When PrCoSb2 [P4/nmm] is calculated with r²SCAN, the density is 7.64 g/cm³, the energy above competing phases is 88 meV/atom and the states at Fermi level is 0.39 per eV per atom.